At the DFT (PBEsol) level, N substituting for O (site 2 of 3) in EuAl3B4O12 (R32) (1 in 24) shows a substitution energy of 5.11 eV.

At the PET-OMat-S (machine-learned potential) level, a P atom occupying a Sb lattice site (site 2 of 4) in CdAl4Sb4S (No. 8) (1-in-12 replacement) shows a substitution energy of -0.71 eV.

According to DFT (r2SCAN), an Ag atom occupying an In lattice site in Pd7In (No. 225) (1-in-4 replacement) has a substitution energy of 1.84 eV.

At the DFT (r2SCAN) level, a Sc atom occupying an In lattice site in B1 indium arsenide (1-in-16 replacement) (remark: doubtful) shows a substitution energy of -2.25 eV.

According to DFT (r2SCAN), a Ga atom occupying an In lattice site in LaPd9In2 (No. 123) (1-in-4 replacement) has a substitution energy of 0.18 eV.

At the r²SCAN+D3(BJ) level, an As atom occupying a S lattice site (site 2 of 4) in In3Ga5Se4S4 (No. 1) (1-in-8 replacement) shows a substitution energy of 1.86 eV.

According to PET-OMAD-S (machine-learned potential), a La atom occupying a Ba lattice site in BaCa2Au2 (No. 36) (1-in-6 replacement) has a substitution energy of 0.06 eV.

According to DFT-LDA, a Zn atom occupying a Ge lattice site in V6GeSb (No. 200) (1-in-4 replacement) (remark: doubtful: it includes the strain energy of another functional's geometry) has a substitution energy of 2.08 eV.

According to DFT (PBEsol), a Pb atom occupying a Mn lattice site in B2 NiMn (1-in-16 replacement) has a substitution energy of 0.81 eV.

At the DFT-LDA level, In substituting for Al in C11b Cr2Al (I4/mmm) (1 in 9) (remark: doubtful: it includes the strain energy of another functional's geometry) shows a substitution energy of 1.41 eV.

At the r²SCAN+rVV10 level, a Mn atom occupying a Ta lattice site in tantalum disulfide (No. 166) (1-in-8 replacement) shows a substitution energy of 1.08 eV.

At the r²SCAN+rVV10 level, an Al atom occupying a Si lattice site in Ge8SiC (No. 44) (1-in-5 replacement) (remark: doubtful: it includes the strain energy of another functional's geometry) shows a substitution energy of 0.32 eV.

According to PET-OMat-S (machine-learned potential), Sc substituting for Y in YCu2Zn3 (P6/mmm) (1 in 6) has a substitution energy of 0.52 eV.

According to DFT (r2SCAN), Si substituting for Ge in YPt2Ge (Pnma) (1 in 8) has a substitution energy of -0.59 eV.

At the SevenNet-l3i5 (machine-learned potential) level, a Cd atom occupying a Zn lattice site (next to 4 S) in Mg2Zn2S3Se (No. 160) (1-in-8 replacement) shows a substitution energy of 0.32 eV.

At the PET-OMat-S+D3(BJ) (machine-learned potential) level, a P atom occupying an In lattice site in delafossite silver indium oxide (No. 166) (1-in-7 replacement) shows a substitution energy of 1.06 eV.

According to vdW-DF2, an In atom occupying a Mg lattice site in MgHgSi2P4 (No. 82) (1-in-8 replacement) (remark: doubtful: it includes the strain energy of another functional's geometry) has a substitution energy of 2.41 eV.

At the r²SCAN+rVV10 level, a P atom occupying an O lattice site (1-fold site) in silver arsenate (No. 161) (1-in-16 replacement) shows a substitution energy of 2.37 eV.

According to MACE-MPA-0+D3(BJ) (machine-learned potential), O substituting for N in InGaNAs (Pmc21) (1 in 8) has a substitution energy of -2.54 eV.

At the PET-MAD-S 1.6 (machine-learned potential) level, a Lu atom occupying a Mo lattice site in D019 MoIr3 (1-in-6 replacement) shows a substitution energy of -1.21 eV.

According to SevenNet-l3i5 (machine-learned potential), a Sb atom occupying a Ge lattice site (site 3 of 3) in La2Pt3AgGe4 (No. 21) (1-in-12 replacement) has a substitution energy of -0.01 eV.

According to r²SCAN+D3(BJ)+SOC, a P atom occupying an As lattice site (site 2 of 2) in In4Ga4As3Sb5 (No. 1) (1-in-6 replacement) has a substitution energy of 0.04 eV.

According to DFT (PBEsol), Hf substituting for Zr in LiZrPdAl (F-43m) (1 in 8) has a substitution energy of 0.14 eV.

According to hybrid DFT (HSE06), a Sb atom occupying a P lattice site in Ga4NPAs2 (No. 25) (1-in-4 replacement) has a substitution energy of 0.84 eV.

According to DFT (r2SCAN), a Zr atom occupying a Ti lattice site (13-fold site) in Ti9In3O2 (No. 164) (1-in-18 replacement) has a substitution energy of 0.10 eV.

At the hybrid DFT (HSE06) level, a S atom occupying an O lattice site (site 4 of 7) in Na2ZrGe2O7 (No. 2) (1-in-14 replacement) shows a substitution energy of 2.42 eV.

According to hybrid DFT (HSE06), a Si atom occupying an Al lattice site (next to 7 Ag and 5 Al) in Ag5Al7 (No. 10) (1-in-14 replacement) has a substitution energy of 0.72 eV.

According to PET-OMat-S (machine-learned potential), a Ti atom occupying a Ta lattice site in Ta2Pt9Al (No. 123) (1-in-4 replacement) has a substitution energy of -1.01 eV.

At the DFT (PBEsol) level, a Ni atom occupying a Zn lattice site in Y4ZnSe3 (No. 221) (1-in-4 replacement) (remark: doubtful) shows a substitution energy of 0.46 eV.

At the DFT (r2SCAN) level, an O atom occupying a N lattice site in Ti7GaN2 (No. 225) (1-in-8 replacement) shows a substitution energy of -1.73 eV.

According to DFT (PBEsol), a Pb atom occupying a Ga lattice site in ScIrGa (No. 62) (1-in-8 replacement) has a substitution energy of 1.59 eV.

At the DFT-LDA level, a Ga atom occupying a Ge lattice site (site 1 of 3) in Sn2Ge3S2Se3 (No. 8) (1-in-9 replacement) (remark: doubtful: it includes the strain energy of another functional's geometry) shows a substitution energy of -0.06 eV.